Simulation summary

When an adlayer of HCOO on Ru(0001) (1.02 nm² cell) is calculated with rev-vdW-DF2 (remark: a forced packing, past saturation), the φ (coverage 11.8 nm⁻²) is 7.60 eV and the mean atoms-in-molecules (Bader) net charge per adsorbate at 11.8 per square nanometre is -0.44 e.

When an Au-for-Ga substitution in α-Ga2O3 in R-3c, no. 167 is calculated with HSE, the highest stable charge q is 2 e and the lowest thermodynamically stable charge state is -2 e.

We ran r²SCAN on an O atom (bonded to 1 In and 3 Zn; 3.16 Å from the defect) at an O vacancy (charge 0; the missing O was bonded to 1 In and 3 Zn; nearest metals Zn at 1.8 Å, Zn at 1.8 Å, Zn at 1.8 Å, In at 2.2 Å and Zn at 3.1 Å) in amorphous indium zinc oxide with an atomic In:Zn ratio of 1:3 (remark: such values missed their lab check; a learned potential made the glass; includes a lasting rearrangement of the glass; the sign means little, as η is near 1) and found that its ¹⁷O quadrupole coupling C_Q (eQV_zz/h) is 1.25 MHz and its η (EFG) is 0.98.

We ran rev-vdW-DF2//r²SCAN+rVV10 on the reaction N-H* + Hf(MeCp)2Me2 → N-Hf(MeCp)2Me* + CH4 (Hf(MeCp)2Me2 = dimethylbis(methylcyclopentadienyl)hafnium) at a full inhibitor layer of acetic acid (bound by AcOH + NH2* → C2H3O2* + NH3; 4.3 per nm²) on amorphous Si3N4, surface groups: 4.3 NH2/nm² + 4.3 NH/nm² (1.16 nm² cell) (remark: not checked against measurements; its edge-sharing tetrahedra may be unusually reactive; one patch of a glass that a learned potential made; the slab has a lower form) and found that its apparent barrier (transition state vs. separated reactants) is 1.87 eV, its activation barrier relative to the adsorbed state is 2.70 eV and its inhibitor-induced shift in transition-state energy (inhibited minus uninhibited surface, each at its best site) is 1.64 eV.

We ran one-shot HSE06 on r²SCAN+rVV10 orbitals and geometries on a t-ZrO2 (100) slab in vacuum (P42/nmc, 8 cation layers) (indexed on a 3.6 × 3.6 × 5.2 Å cell, with 2 × (O replaced by 2 F) on each face per 37 Å² cell) (remark: not checked against measurements) and found that its specific surface energy (mean of both faces, relative to the crystal and free HF and H2O at 0 K) is -0.48 J/m², its energy measured from bulk monoclinic (P21/c) and reservoirs of free HF and H2O at 0 K is -44.5 meV per cation and its bulk energy of the parent phase with respect to monoclinic P21/c bulk is 96.6 meV per cation.

When tBuCOOH adsorbed on amorphous SiO2 with 2.1 OSiMe3 and 2.1 OH per nm² (coverage 0.69 per nm², reacted: C6H13O2 (with CH3 from the surface, on Si)) is calculated with rev-vdW-DF2//r²SCAN+rVV10 (remark: not checked against measurements; one small patch, and a learned potential made the glass; the surface is metastable, as it has a lower form; other products may be lower), the adsorption energy of the reacted state relative to the gas-phase molecule (negative if exothermic) is -1.08 eV.

We ran HSE06 + Boltzmann transport with a constant mean free path on B19 MoRh in Pmma, no. 51 (r2SCAN structure, axes b < a < c) (remark: not checked against measurements; the lattice has imaginary phonons at 295 K in one or more functionals) and found that its transverse orbital magnetoresistance ratio averaged over three axes for field times mean free path of 100 T nm is 0.81 %, its transverse orbital magnetoresistance ratio averaged over three axes for field times mean free path of 1000 T nm is 19 %, its orbital LMR at B × MFP = 100 T nm (mean of three axes) is 0.26 % and its orbital LMR at B × MFP = 1000 T nm (mean of three axes) is 5.0 %.

We ran PBEsol on rescaled r²SCAN geometries on Ar at an interstitial site in Mo in Im-3m, no. 229 (under 1 bar of Ar, if no compound forms) (remark: not checked against measurements) and found that its log10 of the argon solubility (atoms per host atom) at 100 °C is -172.0, its log10 of the argon solubility (atoms per host atom) at 400 °C is -98.3 and its log10 of the argon solubility (atoms per host atom) at 800 °C is -64.1.

We ran RPA on r²SCAN's orbitals on interstitial Na in a-SiN:H with 20 at.% H (charge +1, mean over cells) (remark: not checked against measurements; the glass is a bond-switching model; the guest binds to a flaw of the glass in some cells; from 1 of 4 cells) and found that its correction to the r2SCAN barrier for migrating 10 Å from the lowest-energy site is 0.00 eV.

When the reaction cyclo[CH2CH2CHCHCH]* → CpH* + H* on Ru/Si-terminated CsCl-type RuSi(110) is calculated with r²SCAN+rVV10//rev-vdW-DF2 (remark: not checked against measurements), the ΔE_rxn (species adsorbed separately) is -0.03 eV.

When the third transition state in the aqueous cleavage of the Si-Si bond of Si(OH)3-SiH3 (a cluster model of silicon) by F⁻ (3 further explicit waters, etchant at 1 mol/L, associative path; at this point: H transfer) is calculated with ωB97M-V/SMD//B3LYP-D4, the central Si atomic charge (IAO) is 1.96 e and the intrinsic atomic orbital (IAO) charge of the departing silicon is -0.05 e.

When Au at an interstitial site in wurtzite ZnO in P63mc, no. 186 is calculated with r²SCAN, the dNN(Au–O) at q = +1 is 2.00 Å.

When an O atom (neighbours In at 2.07 Å (which has 5 O), In at 2.11 Å (5 O), In at 2.18 Å (6 O)) in InGaZnO4 with an amorphous structure (defect-free, quenched sample 2, 1 eV broadening, energy scale calibrated to ZnO's measured peak) is calculated with r²SCAN with half a core hole (remark: not checked against measurements; a learned potential made the glass), the O K-edge absorption cross section at the 1st of 4 peaks is 1.21 Mb, the O K-edge XAS peak cross-section (peak 2 of 4) is 0.72 Mb, the oxygen K-edge X-ray absorption cross section at peak 3 of 4 is 0.78 Mb and the σ_peak (O K-edge, peak 4 of 4) is 0.61 Mb.

When an In atom (bonded to 5 O at 2.06 to 2.29 Å) in a-In–Ga–Zn–O with cation ratio In:Ga:Zn = 10:1:1 (defect-free, quenched sample 1) is calculated with r²SCAN (remark: such values missed their lab check, which had only other elements; a learned potential made the glass; the sign means little, as η is near 1), the C_Q (e²qQ/h) of ¹¹⁵In is 181 MHz and the η (EFG) is 0.99.

When a Zn atom (bonded to 5 O; to 3 O without the defect; 3.79 Å from the defect) at interstitial H (charge +1; as a hydroxyl; nearest metals Zn at 2.4 Å, In at 2.7 Å, In at 2.7 Å, In at 2.7 Å and Ga at 3.4 Å) in amorphous In-Ga-Zn oxide (In:Ga:Zn = 3:1:2) is calculated with r²SCAN (remark: such values missed their lab check; a learned potential made the glass), the ⁶⁷Zn quadrupole coupling constant (C_Q) is -38.4 MHz and the η (EFG) is 0.74.

We ran rev-vdW-DF2//r²SCAN+rVV10 on MoO2Cl2 adsorbed on bare monoclinic WO3(001) (coverage 0.92 per nm², intact) (remark: not checked against measurements) and found that its adsorption energy, negative when adsorption is favourable is -0.96 eV.

We ran LDA on perovskite-phase PbHfO3 (stress-free, space group R3c, pseudocubic axes a ≤ b ≤ c, single domain at 0 K and fixed strain) (remark: not checked against measurements; the cell is polar, so this may be a frozen ferroelectric's response) and found that its lowest principal value of the static dielectric constant κ is 48.2, its second-largest eigenvalue of the total (electronic + ionic) dielectric tensor is 79.1 and its largest principal zero-frequency dielectric constant is 79.8.

When the reaction 1/2 H2(g) → H(surface) on initially bare Ni(111), after adsorbing 19.2 H per nm² (0.62 nm² cell) is calculated with r²SCAN+rVV10 (remark: this method missed its lab check), the mean ΔE_rxn from zero up to this coverage is -0.56 eV and the coverage-averaged reaction energy, 14.4 nm⁻² → this coverage is -0.57 eV.

When a Sn-for-Y substitution in cubic Y2O3 (in its lowest form at each charge) is calculated with r²SCAN (remark: not checked against measurements), the ΔV_rel (q = -1, EF = EV) is 7.2 Å³, the relaxation volume of the defect with charge -1, electron chemical potential at the CBM is 2.9 Å³, the dE_f/dε_∥ ((001) biaxial strain, tension positive, charge state -1, EF = E_VBM) is -67 meV/%, the dE_f/dε for uniaxial stress ∥ [110] (ε > 0 in tension, q = -1, EF = E_VBM, min. over orientations) is -30 meV/% and the upper limit over orientations of the formation energy vs. tensile strain slope, uniaxial stress along [110], charge -1, Fermi energy at the valence band edge is -24 meV/%.

When the gas-phase ion-pair formation e⁻ + MoCpCl(CO) → MoCl(CO)⁺ + Cp⁻ + e⁻ is calculated with B2GP-PLYP-D3(BJ)//ωB97X-D3(BJ) (remark: not checked against measurements), the thermodynamic threshold (T = 0 K) is 10.24 eV.

We ran GGA-PBEsol on a ~10 Å melt-quenched Ti2ON barrier between hcp Ru(0001) contacts (the lowest in energy of 3 small samples, listed from the bottom up, close-packed rows parallel) (remark: the same calculation in r2SCAN missed its lab check; a learned potential made the glass; the film is partly ordered) and found that its minimum rigid work of separation over all cuts is 3.80 J/m², its W_sep (relaxed) at the weakest rigid cut is 1.75 J/m², its unrelaxed Wad, lower Ru/Ti2ON is 5.04 J/m² and its rigid-cut work of separation, Ti2ON/upper Ru is 4.83 J/m².

We ran r²SCAN+rVV10 on the Mo_4 cluster on a 1T-PtSe2 monolayer (remark: this method missed its lab check; reactions weren't searched for, so a lower one may exist) and found that its relative energy of the surface-bond-cleaving geometry versus the lowest-lying intact geometry is -7.06 eV.

When the gas-phase ligand exchange MoH2Cp2 + Al(CH3)2Cl → MoHCp2Cl + AlH(CH3)2 is calculated with transition-state theory with Eckart tunneling on r²SCAN-D4//ωB97X-D3(BJ) (remark: not checked against measurements), the log10(k∞/cm³ molecule⁻¹ s⁻¹) at 100 °C is -28.3, the log10(k∞/cm³ molecule⁻¹ s⁻¹) at 200 °C is -25.6, the log10(k∞/cm³ molecule⁻¹ s⁻¹) at 300 °C is -23.9 and the log10(k∞/cm³ molecule⁻¹ s⁻¹) at 400 °C is -22.6.

When tetragonal (P42/nmc) ZrO2 with Sn on 6.25% of the cation sites and uncompensated vacancies on 3.12% of the O sites (stress-free, one quasi-random Zr30Sn2O62 cell) is calculated with HSE06 on r²SCAN+rVV10 geometries (remark: the same calculation in r2SCAN+rVV10 missed its lab check), the E − E_Pca2_1 is 9.9 meV per formula unit.